| compound | theory | remark | result |
|---|---|---|---|
| Ta-terminated ε-TaN-structured TaN(0001) with an Ir(001) overlayer | r2SCAN+rVV10 | - | spacing 1.92 Å |
| film of Ir2Si on Si(110), with Cl segregation | r2SCAN | - | interface energy -0.32 J/m² |
| Y2BiO2(101) (I4/mmm)/GdTaO4(001) (P2/c) interface | r2SCAN+rVV10 with HSE06 band edges | this method failed a lab check: a barrier's change between two metals on one substrate; 4f levels left out | electron barrier 0.43 eV; hole barrier 5.17 eV |
| Pd7Se4(100) (P2_12_12) grown on HfZrO4(001) (P-1) [baddeleyite (001)] | r2SCAN+rVV10 | - | shortest distance across 2.18 Å; interface dipole -0.02 eV |
| CdTe(100) (F-43m)/InSb(100) (F-43m) junction, lattice match 2 | HSE06 | this method missed its lab check | conduction offset (film less substrate) 0.74 eV |
| NiSi2(110) (Fm-3m) grown on Mo2GaC(0001) (P6_3/mmc) | r2SCAN+rVV10 | - | work of separation 4.34 J/m²; shortest distance across 2.48 Å; contact potential -0.07 eV |
| a-Al2O3 with a crystalline Ti3Hf metal gate | r2SCAN | a learned potential made the glass | work function of the parted electrode 4.084 eV; unrelaxed work of separation 4.193 J/m² |
| I4/mcm CuAl2(110) on Fm-3m PaAs(100) | r2SCAN+rVV10 | - | work of separation 2.00 J/m²; shortest distance across 2.45 Å; contact potential 1.14 eV |
| crystalline NbTiN2 on amorphous ZrO2 with 2 O/nm² between them | r2SCAN | a learned potential made the glass | work function of the parted electrode 4.638 eV; unrelaxed work of separation 3.526 J/m² |
| Pnma Co2Si(100) on Pnma TaVO5(100) | r2SCAN+rVV10 | - | shortest distance across 1.69 Å; interface dipole -1.71 eV |
| Ta3N5(110) with an Au(111) overlayer | r2SCAN+rVV10 | this method failed its lab check | work of separation 1.05 J/m²; work of adhesion (at most twice the metal's surface energy) 1.05 J/m²; contact angle 98 degrees |
| AgInS2(110) (I-42d)/InGaP2(112) (P-4m2) [zincblende (110)] junction, lattice match 2 | r2SCAN+rVV10 | not checked against measurements | valence offset (film less substrate) -0.27 eV; conduction offset (film less substrate) -0.86 eV |
| AgInSe2(110) (I-42d)/CuGaTe2(110) (I-42d) junction | r2SCAN+rVV10 | not checked against measurements | valence offset (film less substrate) -0.79 eV; conduction offset (film less substrate) -1.06 eV |
| P4/mmm K2PtCl4(201) on F-43m BN(110) | r2SCAN+rVV10 | - | work of separation 0.26 J/m²; shortest distance across 2.40 Å; interface dipole -1.14 eV |
| RuO2(110) with a Sr(111) overlayer | r2SCAN+rVV10 | this method failed its lab check | work of separation 3.35 J/m²; work of adhesion (at most twice the metal's surface energy) 0.86 J/m²; contact angle 0 degrees |
| interface of β-In0.25Ga1.75O3 with β-AlIn0.5Ga0.5O3 grown on β-AlIn0.5Ga0.5O3(010) | a dielectric-dependent hybrid + spin-orbit coupling | this method failed a lab check: barrier for holes | hole barrier from the first layer into the second 0.059 eV |